DFT results

Sc-Mg-Rh compound Sc₅Mg₄Rh in P4/mmm, no. 123 | r²SCAN | imaginary part of the interband dielectric function at 0.5 eV 56 | imaginary part of the interband dielectric function at 0.75 eV 33 | imaginary part of the interband dielectric function at 1 eV 23 | imaginary part of the interband dielectric function at 1.25 eV 21 | imaginary part of the interband dielectric function at 1.5 eV 17 | imaginary part of the interband dielectric function at 2 eV 13
YZrAs₂ (yttrium zirconium arsenide) in P4/mmm, no. 123 | r²SCAN | imaginary part of the interband dielectric function at 3 eV 11 | imaginary part of the interband dielectric function at 5 eV 7.7
V₃W₃Ge₂ (vanadium tungsten germanide) in R32, no. 155 | r²SCAN | imaginary part of the interband dielectric function at 3 eV 24 | imaginary part of the interband dielectric function at 5 eV 11
Sr₆Ag₁₆N (strontium silver nitride) in Im3̄m, no. 229 | r²SCAN | imaginary part of the interband dielectric function at 0.5 eV 101 | imaginary part of the interband dielectric function at 0.75 eV 45 | imaginary part of the interband dielectric function at 1 eV 32 | imaginary part of the interband dielectric function at 1.25 eV 26 | imaginary part of the interband dielectric function at 1.5 eV 16 | imaginary part of the interband dielectric function at 2 eV 10